Calculated properties

r2SCAN run on ScPdAl3 [Pnma] finished: formation energy = -0.6 eV per atom
r2SCAN+U run on Sr2LaCoMnO7 [Cm] finished: formation energy = -2.6 eV per atom